Simulation summary

HSE06 gives a regular Si-Si bond with added OH near the interface of nitrided SiO2 on Si(001) (1.2 Å into the Si from interface 1) (remark: one site in one model; a metastable level; a lower structure may be missing; its rebonding leaves an atom further out short of a bond; the defect moves or rebonds away from this site; this method missed its lab check) a Fermi energy relative to the Si VBM at which charge states 0 and -1 are equally stable of 0.87 eV.